Computed values

With r2SCAN+rVV10, we obtain for ScICl3 (C2/m) a cell volume per atom of 33.6 Å3/atom. As measured, MoO3 (molybdite, orthorhombic, Pnma) has a density of 4.692 g/cm³ (294 K). As measured, MoO3 (orthorhombic, Pnma) has a cohesive energy of 2136 kJ/mol (atomization energy at 0 K). With r2SCAN+rVV10, we obtain for molybdenum trioxide (P-1) a ρ_calc of 4.65 g cm⁻³, an energy relative to the most stable decomposition products of 39 meV atom⁻¹ and a cohesive energy of 5.69 eV per atom.